Computed values

formula & space group & system & method & remark & result \\
\hline
α-gallium oxide & R-3c & substitutional carbon impurity at the gallium site, best-case growth conditions for incorporation, μ_C = 0 eV and μ_Ga = -2.11 eV with the elemental standard states as zero & r2SCAN with HSE06 band edges & not checked against measurements & formation energy with Fermi level at valence band top (charge +1) -0.71 eV; formation energy with Fermi level at valence band top (charge -1) 9.16 eV; formation energy with Fermi level in mid gap 1.61 eV \\
Al(CH3)Br* → Al(CH3)* + Br* on Al/Sc-terminated Al3Sc(111) & - & - & harmonic transition-state theory on rev-vdW-DF2 & this method missed its lab check on barriers & log10 of the forward rate constant in s⁻¹ (200 °C) 10.8; log10 of the forward rate constant in s⁻¹ (300 °C) 11.1; log10 of the forward rate constant in s⁻¹ (400 °C) 11.3; log10 of the backward rate constant in s⁻¹ (300 °C, per site at unit coverages) 10.4 \\
aqueous [Ni(C9H6NO)(H2O)4]⁺ & - & octahedral, triplet, ligand bound by 1 phenolic O and 1 ring N; ligand, in any protonation state: 8-hydroxyquinolinate & ωB97M-V/SMD//B3LYP-D4 with no outer waters & - & intrinsic atomic orbital charge on Ni 1.37 e; intrinsic atomic orbital charge on the 8-hydroxyquinolinate ligand -0.71 e; mean intrinsic atomic orbital charge per water ligand 0.09 e; intrinsic atomic orbital charge on the most positive H 0.433 e; spin population on Ni 1.75 \\
aqueous conversion of [TiO(C7H3NO4)(H2O)3] (pentagonal bipyramidal, singlet, ligand bound by 2 carboxyl O and 1 ring N) to [Ti(C7H3NO4)(OH)2] (trigonal bipyramidal, singlet, ligand bound by 2 carboxyl O and 1 ring N) & - & balanced by liquid water; ligand, in any protonation state: dipicolinate & ωB97M-V/SMD//B3LYP-D4 with no outer waters & not checked against measurements & standard Gibbs energy change at 25 °C 7.0 kJ/mol \\
BH2OC(CH3)(CHC(CH3)(O)) on the (111) surface of rhodium & - & - & detailed balance with unit sticking on r2SCAN+rVV10//rev-vdW-DF2 & the same calculation in rev-vdW-DF2 missed its lab check on binding energies; some starts fell apart, so it may be short-lived; the slab's lower magnetic state isn't used & log10 of the desorption rate constant in s⁻¹ (200 °C) -8.2; log10 of the desorption rate constant in s⁻¹ (300 °C) -3.4; log10 of the desorption rate constant in s⁻¹ (400 °C) -0.1 \\
the gas-phase dissociative ionization e⁻ + ZnF → Zn⁺ + F + 2 e⁻ & - & - & PBE0-D3(BJ)//ωB97X-D3(BJ) & not checked against measurements & thermochemical threshold energy at 0 K 12.19 eV \\
gas-phase Rh(CH2CHCH2)3 + SiH2I2 ligand-exchange product complex before dissociation into Rh(CH2CHCH2)2I and SiH2ICH2CHCH2 & - & singlet state & PBE0-D3(BJ)//ωB97X-D3(BJ) & not checked against measurements & enthalpy at 298 K relative to the separated reactants -62.7 kJ/mol \\
vacancy of N beside a vacancy of N in free-standing monolayer h-BN & - & - & HSE06 hybrid DFT & the conduction band edge is a weakly bound state; such values missed their lab check & transition level below conduction band (+2/+1) 6.84 eV; transition level below conduction band (+1/0) 4.97 eV; transition level below conduction band (0/-1) 1.19 eV \\
decomposition of adsorbed Mo(CO)2 to adsorbed Mo(CO) and adsorbed CO on Mo(321) with 10.8 preadsorbed N atoms per nm² & - & slab cell with a surface area of 1.11 nm² & rev-vdW-DF2 & this method missed its lab check on clean surfaces' barriers; the layer has a lower arrangement that the search missed; the surface itself rearranges; the layer rearranges into a higher form than its reference, and a lower one may exist; the search may have missed a lower arrangement of the layer; only an estimate, as no saddle converged & energy of the transition state less that on the clean surface, both relative to the gas 1.36 eV \\
a shorted capacitor of polar (Pca21) Hf0.5Zr0.5O2 (001) between W(110) electrodes & - & 8 cation planes thick, ordered alloy, bcc W strained to fit the film, abrupt single-domain model, polarization counted from cubic fluorite, with 1 O added for each outermost cation at its top interface, polarized away from the top interface & r2SCAN+rVV10 & not checked against measurements & out-of-plane electric field in the film (negative if it opposes the polarization) -1.2 MV/cm \\
surface decomposition of SiClF2* to SiF2* + Cl* on the Si termination of NiSi2(111) & - & - & harmonic transition-state theory on rev-vdW-DF2 & this method missed its lab check on barriers & log10 of the forward rate constant in s⁻¹ (200 °C) 4.0; log10 of the forward rate constant in s⁻¹ (300 °C) 5.4; log10 of the forward rate constant in s⁻¹ (400 °C) 6.5; log10 of the backward rate constant in s⁻¹ (300 °C, per site at unit coverages) 6.8 \\
the reaction SiClI2* → SiClI* + I* on Si-terminated PtSi(011) (axes b < a < c) & - & - & optB88-vdW//rev-vdW-DF2 & the same calculation in rev-vdW-DF2 missed its lab check; a bond is so stretched that an adsorbate may be little more than its pieces; further bonds break past the saddle & activation barrier from the adsorbed reactant 0.04 eV \\
non-crystalline In–Ga–Zn oxide with [In]:[Ga]:[Zn] = 2:1:2 & - & In atom (neighbours O at 2.08, 2.09, 2.11, 2.28 and 2.34 Å; nearest metal Zn at 3.04 Å; 4.16 Å from the defect) at an O vacancy (charge +1; the missing O was bonded to 1 In and 3 Zn; nearest metals Zn at 1.5 Å, Zn at 2.1 Å, In at 2.5 Å, Zn at 3.5 Å and Ga at 3.6 Å) & HSE06 on r2SCAN geometries & a learned potential made the glass; it may ionize in a larger cell; this form is never the stable one in HSE06 & net s spin on the atom (in its PAW sphere) 0.003 electrons; net p spin on the atom (in its PAW sphere) 0.000 electrons; net d spin on the atom (in its PAW sphere) 0.000 electrons \\
β-ZrF4(100) with one extra ZrF4 unit & - & reaction Zr(C2H5)* + F* + Zn(C2H5)2(g) → Zr(C2H5)2* + ZnF(C2H5)(g) at the added Zr atom (originally bonded to 6 F), 1.54 nm² slab cell & ωB97M-V//r2SCAN+rVV10 & not checked against measurements & reaction energy of the ligand's uptake 1.00 eV \\
a shorted capacitor of tetragonal (P4mm) PbTiO3 (001) between Pd(001) electrodes & - & 17 cation planes thick, ending in TiO2, fcc Pd strained to fit the film, abrupt single-domain model, planes counted from the interface that the polarization points away from & r2SCAN+rVV10 & not checked against measurements & density of states at the Fermi level in cation plane 13 0.00062 per eV per cation; density of states at the Fermi level in cation plane 14 0.00050 per eV per cation; density of states at the Fermi level in cation plane 15 0.025 per eV per cation; density of states at the Fermi level in cation plane 16 0.022 per eV per cation; density of states at the Fermi level in cation plane 17 0.15 per eV per cation \\
H-transfer step from adsorbed CH3O to the Ni(111) surface, CH3O* → HCHO* + H* & - & - & harmonic transition-state theory on RPBE//rev-vdW-DF2 & - & log10 of the forward rate constant in s⁻¹ (200 °C) 3.8; log10 of the forward rate constant in s⁻¹ (300 °C) 5.4; log10 of the forward rate constant in s⁻¹ (400 °C) 6.5; log10 of the backward rate constant in s⁻¹ (300 °C, per site at unit coverages) 8.1 \\